Calculated properties

With DFT (r2SCAN), we obtain for Li2Co3Mn5Se10 (C222) a maximum local magnetic moment of 4.13 Bohr magnetons, a J_s of 0.35 T, an absolute value of the spin polarization at E_F of 100 % and an energy by which FM order is favored over the best competing order of -130 meV per magnetic atom.